{"compound": "CaGe2 (calcium digermanide)", "space_group": "P-3m1, trigonal", "method": "r2SCAN", "spin polarisation of the current, negative for the minority spin [%]": 0.00, "lowest plasma frequency of any direction [eV]": 1.32, "highest plasma frequency of any direction [eV]": 1.92, "resistivity times mean free path [10⁻¹⁶ Ω m²]": 84.6, "resistivity times mean free path, along the best axis [10⁻¹⁶ Ω m²]": 69.6, "resistivity times mean free path, along the worst axis [10⁻¹⁶ Ω m²]": 148.6}
{"compound": "Be1 Hf1 Si1", "space_group": "I4_1md, tetragonal", "method": "r2SCAN+rVV10", "spin polarisation of the current, negative for the minority spin [%]": 0.00, "root-mean-square Fermi velocity [10⁵ m/s]": 6.41, "lowest plasma frequency of any direction [eV]": 2.18, "resistivity times mean free path [10⁻¹⁶ Ω m²]": 69.3, "resistivity times mean free path, along the best axis [10⁻¹⁶ Ω m²]": 68.4, "resistivity times mean free path, along the worst axis [10⁻¹⁶ Ω m²]": 69.8}
{"compound": "PdTe2 (palladium ditelluride)", "space_group": "P-3m1, trigonal", "method": "r2SCAN", "spin polarisation of the current, negative for the minority spin [%]": 0.00, "lowest plasma frequency of any direction [eV]": 5.24, "highest plasma frequency of any direction [eV]": 5.75, "resistivity times mean free path [10⁻¹⁶ Ω m²]": 13.5, "resistivity times mean free path, along the best axis [10⁻¹⁶ Ω m²]": 12.9, "resistivity times mean free path, along the worst axis [10⁻¹⁶ Ω m²]": 14.9}
{"compound": "Ga1 N1 Zr2", "space_group": "P6_3/mmc, hexagonal", "method": "r2SCAN", "spin polarisation of the current, negative for the minority spin [%]": 0.00, "lowest plasma frequency of any direction [eV]": 3.42, "highest plasma frequency of any direction [eV]": 4.16, "resistivity times mean free path [10⁻¹⁶ Ω m²]": 18.0, "resistivity times mean free path, along the best axis [10⁻¹⁶ Ω m²]": 17.2, "resistivity times mean free path, along the worst axis [10⁻¹⁶ Ω m²]": 19.9}
{"compound": "As2 Sn3", "space_group": "R-3m, rhombohedral", "method": "r2SCAN", "spin polarisation of the current, negative for the minority spin [%]": 0.00, "lowest plasma frequency of any direction [eV]": 4.76, "highest plasma frequency of any direction [eV]": 5.64, "resistivity times mean free path [10⁻¹⁶ Ω m²]": 19.7, "resistivity times mean free path, along the best axis [10⁻¹⁶ Ω m²]": 16.1, "resistivity times mean free path, along the worst axis [10⁻¹⁶ Ω m²]": 22.1}
{"compound": "rock salt mercury(II) selenide", "space_group": "Fm-3m, cubic", "method": "r2SCAN", "spin polarisation of the current, negative for the minority spin [%]": 0.00, "lowest plasma frequency of any direction [eV]": 5.20, "highest plasma frequency of any direction [eV]": 5.20, "resistivity times mean free path [10⁻¹⁶ Ω m²]": 13.7, "resistivity times mean free path, along the best axis [10⁻¹⁶ Ω m²]": 13.7, "resistivity times mean free path, along the worst axis [10⁻¹⁶ Ω m²]": 13.7}
{"compound": "Heusler CuAuZn2", "space_group": "Fm-3m", "method": "r2SCAN", "spin polarisation of the current, negative for the minority spin [%]": 0.00, "lowest plasma frequency of any direction [eV]": 9.37, "highest plasma frequency of any direction [eV]": 9.37, "resistivity times mean free path [10⁻¹⁶ Ω m²]": 8.1, "resistivity times mean free path, along the best axis [10⁻¹⁶ Ω m²]": 8.1, "resistivity times mean free path, along the worst axis [10⁻¹⁶ Ω m²]": 8.1}
{"compound": "Ba1 O6 Sn2 Tl1", "space_group": "Fm-3m, cubic", "method": "r2SCAN+rVV10", "spin polarisation of the current, negative for the minority spin [%]": 0.00, "root-mean-square Fermi velocity [10⁵ m/s]": 4.06, "lowest plasma frequency of any direction [eV]": 2.47, "resistivity times mean free path [10⁻¹⁶ Ω m²]": 34.7, "resistivity times mean free path, along the best axis [10⁻¹⁶ Ω m²]": 34.7, "resistivity times mean free path, along the worst axis [10⁻¹⁶ Ω m²]": 34.7}
{"compound": "In1 Se4 Sn2", "space_group": "R-3m, rhombohedral", "method": "r2SCAN", "spin polarisation of the current, negative for the minority spin [%]": 0.00, "lowest plasma frequency of any direction [eV]": 2.70, "highest plasma frequency of any direction [eV]": 3.30, "resistivity times mean free path [10⁻¹⁶ Ω m²]": 28.1, "resistivity times mean free path, along the best axis [10⁻¹⁶ Ω m²]": 25.3, "resistivity times mean free path, along the worst axis [10⁻¹⁶ Ω m²]": 36.3}
{"compound": "As3 Hf2 K1 Te6 Zr4", "space_group": "Cm, monoclinic", "method": "r2SCAN", "spin polarisation of the current, negative for the minority spin [%]": 0.00, "lowest plasma frequency of any direction [eV]": 0.24, "highest plasma frequency of any direction [eV]": 3.81, "resistivity times mean free path [10⁻¹⁶ Ω m²]": 29.7, "resistivity times mean free path, along the best axis [10⁻¹⁶ Ω m²]": 19.8, "root-mean-square Fermi velocity [10⁵ m/s]": 5.40}
{"compound": "C15 UOs2", "method": "r2SCAN", "spin polarisation of the current, negative for the minority spin [%]": 5, "lowest plasma frequency of any direction [eV]": 2.68, "highest plasma frequency of any direction [eV]": 2.68, "resistivity times mean free path [10⁻¹⁶ Ω m²]": 15.6, "resistivity times mean free path, along the best axis [10⁻¹⁶ Ω m²]": 15.6, "resistivity times mean free path, along the worst axis [10⁻¹⁶ Ω m²]": 15.6}
{"compound": "CuPdTe", "space_group": "Pnma", "method": "r2SCAN", "spin polarisation of the current, negative for the minority spin [%]": 0.00, "lowest plasma frequency of any direction [eV]": 3.51, "highest plasma frequency of any direction [eV]": 4.43, "resistivity times mean free path [10⁻¹⁶ Ω m²]": 15.7, "resistivity times mean free path, along the best axis [10⁻¹⁶ Ω m²]": 12.5, "resistivity times mean free path, along the worst axis [10⁻¹⁶ Ω m²]": 18.8}
{"compound": "C49 hafnium disilicide", "method": "r2SCAN", "spin polarisation of the current, negative for the minority spin [%]": 0.00, "lowest plasma frequency of any direction [eV]": 2.66, "highest plasma frequency of any direction [eV]": 4.67, "resistivity times mean free path [10⁻¹⁶ Ω m²]": 22.7, "resistivity times mean free path, along the best axis [10⁻¹⁶ Ω m²]": 16.6, "resistivity times mean free path, along the worst axis [10⁻¹⁶ Ω m²]": 40.5}
{"compound": "GeTa5N4", "space_group": "P-6m2", "method": "r2SCAN", "spin polarisation of the current, negative for the minority spin [%]": 0.00, "lowest plasma frequency of any direction [eV]": 0.73, "highest plasma frequency of any direction [eV]": 3.62, "resistivity times mean free path [10⁻¹⁶ Ω m²]": 28.7, "resistivity times mean free path, along the best axis [10⁻¹⁶ Ω m²]": 20.0, "resistivity times mean free path, along the worst axis [10⁻¹⁶ Ω m²]": 220.2}
{"compound": "θ-Ni2Si", "space_group": "P63/mmc", "method": "r2SCAN", "spin polarisation of the current, negative for the minority spin [%]": 0.00, "lowest plasma frequency of any direction [eV]": 4.58, "highest plasma frequency of any direction [eV]": 5.87, "resistivity times mean free path [10⁻¹⁶ Ω m²]": 8.3, "resistivity times mean free path, along the best axis [10⁻¹⁶ Ω m²]": 7.5, "resistivity times mean free path, along the worst axis [10⁻¹⁶ Ω m²]": 10.5}
{"compound": "Bi3 Pb1", "space_group": "R-3m, rhombohedral", "method": "r2SCAN+rVV10", "spin polarisation of the current, negative for the minority spin [%]": 0.00, "root-mean-square Fermi velocity [10⁵ m/s]": 6.72, "lowest plasma frequency of any direction [eV]": 3.99, "resistivity times mean free path [10⁻¹⁶ Ω m²]": 21.7, "resistivity times mean free path, along the best axis [10⁻¹⁶ Ω m²]": 19.5, "resistivity times mean free path, along the worst axis [10⁻¹⁶ Ω m²]": 23.0}
{"compound": "Li1 Sb2 Th1", "space_group": "Pbcm, orthorhombic", "method": "r2SCAN", "spin polarisation of the current, negative for the minority spin [%]": 0.00, "lowest plasma frequency of any direction [eV]": 0.94, "highest plasma frequency in r2SCAN [eV]": 5.20, "resistivity times mean free path [10⁻¹⁶ Ω m²]": 40.7, "resistivity times mean free path, along the best axis [10⁻¹⁶ Ω m²]": 17.6, "resistivity times mean free path, along the worst axis [10⁻¹⁶ Ω m²]": 159.6}
{"compound": "In3 N4 Sn1", "space_group": "P-43m, cubic", "method": "r2SCAN", "spin polarisation of the current, negative for the minority spin [%]": 0.00, "lowest plasma frequency of any direction [eV]": 3.43, "highest plasma frequency of any direction [eV]": 3.43, "resistivity times mean free path [10⁻¹⁶ Ω m²]": 27.0, "resistivity times mean free path, along the best axis [10⁻¹⁶ Ω m²]": 27.0, "resistivity times mean free path, along the worst axis [10⁻¹⁶ Ω m²]": 27.0}
{"compound": "H1 Ni3 Ti1", "space_group": "Pm-3m, cubic", "method": "r2SCAN", "spin polarisation of the current, negative for the minority spin [%]": 33, "lowest plasma frequency of any direction [eV]": 2.71, "highest plasma frequency of any direction [eV]": 2.71, "resistivity times mean free path [10⁻¹⁶ Ω m²]": 13.3, "resistivity times mean free path, along the best axis [10⁻¹⁶ Ω m²]": 13.3, "resistivity times mean free path, along the worst axis [10⁻¹⁶ Ω m²]": 13.3}
{"compound": "HfZr2Pd", "space_group": "P4mm", "method": "r2SCAN", "spin polarisation of the current, negative for the minority spin [%]": 0.00, "lowest plasma frequency of any direction [eV]": 3.68, "highest plasma frequency of any direction [eV]": 3.95, "resistivity times mean free path [10⁻¹⁶ Ω m²]": 13.5, "resistivity times mean free path, along the best axis [10⁻¹⁶ Ω m²]": 13.3, "resistivity times mean free path, along the worst axis [10⁻¹⁶ Ω m²]": 14.1}
{"compound": "Ge5 I1 Te4", "space_group": "I4/mmm, tetragonal", "method": "r2SCAN+rVV10", "spin polarisation of the current, negative for the minority spin [%]": 0.00, "root-mean-square Fermi velocity [10⁵ m/s]": 5.46, "lowest plasma frequency of any direction [eV]": 3.01, "resistivity times mean free path [10⁻¹⁶ Ω m²]": 20.5, "resistivity times mean free path, along the best axis [10⁻¹⁶ Ω m²]": 17.6, "resistivity times mean free path, along the worst axis [10⁻¹⁶ Ω m²]": 30.7}
{"compound": "Ga2Ge2As", "space_group": "I41/amd", "method": "r2SCAN", "spin polarisation of the current, negative for the minority spin [%]": 0.00, "lowest plasma frequency of any direction [eV]": 2.12, "highest plasma frequency of any direction [eV]": 3.96, "resistivity times mean free path [10⁻¹⁶ Ω m²]": 26.1, "resistivity times mean free path, along the best axis [10⁻¹⁶ Ω m²]": 21.1, "resistivity times mean free path, along the worst axis [10⁻¹⁶ Ω m²]": 49.3}
{"compound": "C2 Ta1 W1", "space_group": "P4/mmm, tetragonal", "method": "r2SCAN", "spin polarisation of the current, negative for the minority spin [%]": 0.00, "lowest plasma frequency of any direction [eV]": 8.53, "highest plasma frequency of any direction [eV]": 8.77, "resistivity times mean free path [10⁻¹⁶ Ω m²]": 6.0, "resistivity times mean free path, along the best axis [10⁻¹⁶ Ω m²]": 5.7, "resistivity times mean free path, along the worst axis [10⁻¹⁶ Ω m²]": 6.2}
{"compound": "Ag3 In1 Zn2", "space_group": "P-3m1, trigonal", "method": "r2SCAN", "spin polarisation of the current, negative for the minority spin [%]": 0.00, "lowest plasma frequency of any direction [eV]": 6.77, "highest plasma frequency of any direction [eV]": 7.97, "resistivity times mean free path [10⁻¹⁶ Ω m²]": 11.7, "resistivity times mean free path, along the best axis [10⁻¹⁶ Ω m²]": 11.0, "resistivity times mean free path, along the worst axis [10⁻¹⁶ Ω m²]": 13.6}
{"compound": "In4 Sn3", "space_group": "R-3m, rhombohedral", "method": "r2SCAN", "spin polarisation of the current, negative for the minority spin [%]": 0.00, "lowest plasma frequency of any direction [eV]": 7.64, "highest plasma frequency of any direction [eV]": 8.73, "resistivity times mean free path [10⁻¹⁶ Ω m²]": 9.3, "resistivity times mean free path, along the best axis [10⁻¹⁶ Ω m²]": 8.6, "resistivity times mean free path, along the worst axis [10⁻¹⁶ Ω m²]": 11.2}
{"compound": "In2SnBi2", "space_group": "C2/m", "method": "r2SCAN+rVV10", "spin polarisation of the current, negative for the minority spin [%]": 0.00, "root-mean-square Fermi velocity [10⁵ m/s]": 12.16, "lowest plasma frequency of any direction [eV]": 7.72, "resistivity times mean free path [10⁻¹⁶ Ω m²]": 9.9, "resistivity times mean free path, along the best axis [10⁻¹⁶ Ω m²]": 9.6, "resistivity times mean free path, along the worst axis [10⁻¹⁶ Ω m²]": 10.4}
{"compound": "Hf3ZrN4", "space_group": "Pm-3m", "method": "r2SCAN", "spin polarisation of the current, negative for the minority spin [%]": 0.00, "lowest plasma frequency of any direction [eV]": 8.91, "highest plasma frequency of any direction [eV]": 8.91, "resistivity times mean free path [10⁻¹⁶ Ω m²]": 6.9, "resistivity times mean free path, along the best axis [10⁻¹⁶ Ω m²]": 6.9, "resistivity times mean free path, along the worst axis [10⁻¹⁶ Ω m²]": 6.9}
{"compound": "Dy1 Ni1 Sb2", "space_group": "P4/nmm, tetragonal", "method": "r2SCAN", "spin polarisation of the current, negative for the minority spin [%]": 0.00, "lowest plasma frequency of any direction [eV]": 2.58, "highest plasma frequency of any direction [eV]": 4.69, "resistivity times mean free path [10⁻¹⁶ Ω m²]": 16.9, "resistivity times mean free path, along the best axis [10⁻¹⁶ Ω m²]": 13.4, "resistivity times mean free path, along the worst axis [10⁻¹⁶ Ω m²]": 36.2}
{"compound": "Hf1 N4 Ti3", "space_group": "Pm-3m, cubic", "method": "r2SCAN", "spin polarisation of the current, negative for the minority spin [%]": 0.00, "lowest plasma frequency of any direction [eV]": 7.35, "highest plasma frequency of any direction [eV]": 7.35, "resistivity times mean free path [10⁻¹⁶ Ω m²]": 6.7, "resistivity times mean free path, along the best axis [10⁻¹⁶ Ω m²]": 6.7, "resistivity times mean free path, along the worst axis [10⁻¹⁶ Ω m²]": 6.7}
{"compound": "RbBiInCl6", "space_group": "F-43m", "method": "r2SCAN", "spin polarisation of the current, negative for the minority spin [%]": 0.00, "lowest plasma frequency of any direction [eV]": 2.58, "highest plasma frequency of any direction [eV]": 2.58, "resistivity times mean free path [10⁻¹⁶ Ω m²]": 47.1, "resistivity times mean free path, along the best axis [10⁻¹⁶ Ω m²]": 47.1, "resistivity times mean free path, along the worst axis [10⁻¹⁶ Ω m²]": 47.1}
{"compound": "Cu2 Si1", "space_group": "P6_3/mmc, hexagonal", "method": "r2SCAN", "spin polarisation of the current, negative for the minority spin [%]": 0.00, "lowest plasma frequency of any direction [eV]": 6.03, "highest plasma frequency of any direction [eV]": 7.02, "resistivity times mean free path [10⁻¹⁶ Ω m²]": 10.7, "resistivity times mean free path, along the best axis [10⁻¹⁶ Ω m²]": 8.7, "resistivity times mean free path, along the worst axis [10⁻¹⁶ Ω m²]": 12.0}
{"compound": "Er15 Ga2 Si14", "space_group": "Imm2, orthorhombic", "method": "r2SCAN+rVV10", "spin polarisation of the current, negative for the minority spin [%]": 0.00, "root-mean-square Fermi velocity [10⁵ m/s]": 4.41, "lowest plasma frequency of any direction [eV]": 1.71, "resistivity times mean free path [10⁻¹⁶ Ω m²]": 20.4, "resistivity times mean free path, along the best axis [10⁻¹⁶ Ω m²]": 8.5, "resistivity times mean free path, along the worst axis [10⁻¹⁶ Ω m²]": 76.7}